crystal  system  theory  remark  result
a-InGaZnO (In:Ga:Zn = 1:3:2)  In atom (neighbours O at 2.06, 2.07, 2.14, 2.16 and 2.34 Å; nearest metal In at 3.34 Å; 3.65 Å from the defect) at an O vacancy holding one H (charge 0; as H on metal; the missing O was bonded to 2 Ga and 1 Zn; nearest metals Ga at 1.7 Å, Zn at 1.9 Å, Ga at 1.9 Å, Ga at 2.9 Å and Zn at 3.5 Å)  LAK on r²SCAN geometries  not checked against measurements; a learned potential made the glass; the isotropic part lacks core polarization; this form is never the stable one in HSE06  isotropic ¹¹⁵In HFCC 38.7 MHz; principal hyperfine parameter A$_{ii}$ of ¹¹⁵In (smallest in magnitude) 37.3 MHz; ¹¹⁵In hyperfine coupling tensor principal component (intermediate in magnitude) 37.7 MHz; largest-magnitude principal value of the ¹¹⁵In hyperfine tensor 40.9 MHz
gas-phase reaction Co(Me-amd)2 → Co(Me-amd) + Me-amd  Me-amd: N,N'-dimethylacetamidinato  ωB97M(2)//PBE0-D3(BJ)  not checked against measurements; a ground state's spin is unsure  bond dissociation enthalpy, ΔH_298 389.3 kJ/mol
step in which adsorbed CH$_3$NC(CH$_2$)NCH$_3$ and adsorbed O react to give adsorbed CH$_3$NC(CH$_2$)NCH$_2$ and adsorbed OH on Ru(10$\bar{1}$1)  -  harmonic transition-state theory on optB88-vdW//rev-vdW-DF2  the same calculation in rev-vdW-DF2 missed its lab check on barriers  common logarithm of the rate constant of the forward reaction in s⁻¹ per site, at 200 °C and unit coverages -0.3; common logarithm of the rate constant of the forward reaction in s⁻¹ per site, at 300 °C and unit coverages 2.0; common logarithm of the rate constant of the forward reaction in s⁻¹ per site, at 400 °C and unit coverages 3.6; log₁₀(k_−1/s⁻¹), reverse step, per site with θ = 1 for each reacting adsorbate, T = 300 °C 5.1
a-InGaZnO$_4$ at a low density of 4.75 g/cm³  O atom (bonded to 1 In and 2 Ga at 1.85 to 2.16 Å), pristine, quenched model 3  r²SCAN  such values missed their lab check; a learned potential made the glass  electric quadrupole coupling constant C_Q of the O-17 nucleus 4.94 MHz; electric-field-gradient (EFG) asymmetry η 0.68
[MoOF$_4$(H$_2$O)]- (solvent: water)  spin doublet, distorted octahedral coordination  B3LYP-D4/C-PCM with no outer waters  -  distance from the most positive H to its bonded O atom 0.971 Å; ZPVE 91.5 kJ/mol; number of atoms coordinated to Mo 6
solution-phase reaction H$_2$O$_2$ + In(OH)$_2$(SbH$_2$)(H$_2$O) → H$_2$O + In(OH)$_2$(OSbH$_2$)(H$_2$O) (solvent: water)  undissociated solutes at 1 mol L⁻¹ in pure water, no explicit solvent molecules  DLPNO-CCSD(T)/CBS//B3LYP-D4 plus ωB97M-V/SMD solvation  checked against only a few measurements  reaction Gibbs energy Δ$_r$G at 25 °C -299.5 kJ/mol
O at an interstitial site in amorphous Ga-Zn oxide (Ga:Zn = 2:1 at. ratio)  at a site where it rests at charge 0 as a peroxide ion, with O bonded to Ga at 1.89 Å, Ga at 2.00 Å, Zn at 2.45 Å, and O bonded to Zn at 1.97 Å, Ga at 2.07 Å  HSE06  a learned potential made the glass; not checked against measurements, and a related check on crystals missed; the RPA puts such levels lower in energy; one site in one model  transition level (0/2-) below E$_c$ 1.43 eV
OH-terminated amorphous Ta$_2$O$_5$ (restructured, HF uptake of 3.1 molecules nm⁻²)  removal of one surface atom as H2O(g), simulation cell with a 1.27 nm² cross-section parallel to the surface  RPBE//r²SCAN+rVV10  not checked against measurements; an upper bound; one patch of a glass that a learned potential made  E$_{removal}$ (easiest site found, any ligands from the surface) 0.59 eV